Task: estimate the PBEsol result for gallium substituting for manganese (Ga_Mn) in calcite-type MnCO3 (1 out of 8).
Answer: lattice parameter a 4.754 Å, unit-cell parameter c 15.47 Å, average bond length at the dopant site (6 nearest neighbors) 2.217 Å and lattice volume change on a per-atom basis 0.914 %